| formula | symmetry | system | method | remark | result |
|---|---|---|---|---|---|
| SnP2O6 | #146 | silicon-on-phosphorus substitution (Si(P)) (site 1 of 2), 12.5% Si doping | PBE+D3(BJ) | - | total magnetization of the cell 1 μ_B; maximum site-projected spin moment 0.125 μ_B |
| MgO | - | neutral interstitial hydrogen (H(i)), 32 atoms/cell | LAK | - | total magnetization of the cell 1 μ_B; maximum site-projected spin moment 0.311 μ_B |
| AlPS2Se2 | #81 | neutral phosphorus self-interstitial (P(i)), 24 atoms/cell | PBEsol+D3 | doubtful | total magnetization of the cell 0.008 μ_B; maximum site-projected spin moment 0.001 μ_B |
| alpha-MgSO4 | - | neutral magnesium antisite on the sulfur site (Mg(S)), 36 atoms/cell | r2SCAN | doubtful: the run may have ended in a false, metastable or unconverged electronic or spin state | total magnetization of the cell 4 μ_B |
| AlGaIn2N4 | #4 | iron-on-gallium substitution (Fe(Ga)), site fraction 1/4 | PBEsol | - | total magnetization of the cell 5 μ_B; maximum site-projected spin moment 3.368 μ_B |
| ordered HfSe1.5Te0.5 | #11 | neutral vacant selenium site (Va(Se)) (site 1 of 3), 24 atoms/cell | PBE | doubtful: the moment doesn't fit the electron count, so bands are partly filled on this k-mesh | total magnetization of the cell 1.692 μ_B; maximum site-projected spin moment 0.545 μ_B |
| hexagonal Na3Sb | P63/mmc | Cd substituting for Na (9-fold site), 1 in 18 | HSE06 | doubtful | total magnetization of the cell 0.000 μ_B; maximum site-projected spin moment 0.000 μ_B |
| Al3PAsSb | #156 | neutral vacant antimony site (Va(Sb)), 24 atoms/cell | PBE0 | doubtful | total magnetization of the cell 0.500 μ_B; maximum site-projected spin moment 0.043 μ_B |
| InGa4N5 | R3m | neutral Ga vacancy (site 4 of 4), 30-atom cell | RPBE | - | total magnetization of the cell 3 μ_B; maximum site-projected spin moment 0.620 μ_B |
| Al2GaIn2P5 | #8 | lead-on-indium substitution (Pb(In)) (site 2 of 2), site fraction 1/6 | PBE | doubtful: the moment doesn't fit the electron count, so bands are partly filled on this k-mesh | total magnetization of the cell 0.775 μ_B; maximum site-projected spin moment 0.084 μ_B |
| HfCdO3 | #161 | neutral vacant hafnium site (Va(Hf)), 70 atoms/cell | PBEsol | - | total magnetization of the cell 4 μ_B; maximum site-projected spin moment 0.385 μ_B |
| zinc-blende InAs | F-43m | Ge substituting for As, 25% Ge | PBE+D3 | doubtful | total magnetization of the cell 0.342 μ_B; maximum site-projected spin moment 0.123 μ_B |
| SnHfS2Se2 | #156 | indium-on-tin substitution (In(Sn)), site fraction 1/4 | LDA | doubtful: the moment doesn't fit the electron count, so bands are partly filled on this k-mesh | total magnetization of the cell 0.778 μ_B; maximum site-projected spin moment 0.112 μ_B |
| SiC | #156 | phosphorus-on-carbon substitution (P(C)) (site 5 of 5), site fraction 1/20 | revPBE+D3 | doubtful | total magnetization of the cell 0.214 μ_B; maximum site-projected spin moment 0.013 μ_B |
| InGaSSe | - | Mg substituting for In in a sheet, 1 in 9 | HSE06@PBE | doubtful | total magnetization of the cell 1 μ_B |
| chalcopyrite SnZnP2 | #122 | neutral vacant phosphorus site (Va(P)), 32 atoms/cell | r2SCAN | doubtful | total magnetization of the cell 0.928 μ_B |